Simulation summary

As measured, unstrained ZnTe (zinc blende, F-43m) has a band gap of 2.25 eV. ZnTe (zinc telluride) (+1.5% isotropic strain within the (001) plane) was studied in HSE06@PBE, where its calculated direct band gap equals 2.046 eV.
TiSiC2 (P3m1) (+2% biaxial strain in the (0001) plane) was studied in GGA-PBE, where its calculated direct band gap equals 1.236 eV.